Simulation summary

Q: What does LAK on r²SCAN geometries give for an O atom (bonded to 3 In at 2.05 to 2.12 Å) in amorphous InGaZnO4 of low density (5.24 g/cm³) (defect-free, quenched sample 5) (remark: such values missed their lab check; a learned potential made the glass)?
A: The quadrupole coupling C_Q of ¹⁷O is 2.47 MHz.

Q: What does LAK on r²SCAN geometries give for an O atom (of a hydroxyl; neighbours Ga at 1.81 Å (which has 4 O), In at 2.09 Å (5 O); H at 1.025 Å; 1.02 Å from the defect) at an O vacancy holding two H (charge +2; as one H on metal and a hydroxyl; the missing O was bonded to 1 Ga and 3 Zn; nearest metals Zn at 1.8 Å, Zn at 1.9 Å, Zn at 2.1 Å, Ga at 2.4 Å and In at 3.4 Å) in amorphous In-Ga-Zn-O (In:Ga:Zn = 1:2:1) (remark: such values missed their lab check; a learned potential made the glass)?
A: The quadrupole coupling C_Q of ¹⁷O is 5.78 MHz and the field-gradient asymmetry η is 0.26.

Task: estimate the DFT-r2SCAN result for an O atom (bonded to 3 In and 1 Zn at 2.04 to 2.23 Å) in amorphous In-Ga-Zn oxide (In:Ga:Zn = 4:2:3) (defect-free, quenched sample 6) (remark: such values missed their lab check; a learned potential made the glass).
Answer: quadrupole coupling C_Q of ¹⁷O -1.25 MHz and field-gradient asymmetry η 0.29

Task: estimate the HSE06 on r²SCAN geometries result for an O atom (bonded to 3 In and 1 Zn; 2.64 Å from the defect) at interstitial H (charge -1; as H on metal; nearest metals In at 1.8 Å, Ga at 2.4 Å, In at 2.6 Å, In at 3.2 Å and Zn at 3.4 Å) in amorphous In-Ga-Zn-O (In:Ga:Zn = 2:1:1) (remark: such values missed their lab check; a learned potential made the glass; usually not the lowest form at this charge; includes a lasting rearrangement of the glass).
Answer: quadrupole coupling C_Q of ¹⁷O -2.31 MHz